## a Ga dangling bond (backed by two As and one O) with added OH near the interface of Al2O3 on cation-terminated In0.5Ga0.5As(001), 0.4 Å into the In0.5Ga0.5As from interface 1, the upper cation-terminated (001) face of In0.5Ga0.5As against Al2O3
hybrid DFT (HSE06) results
remark: one site in one model; shallow levels aren't counted; a lower structure may be missing
charge state stable throughout the band gap of In0.5Ga0.5As: 0.00 e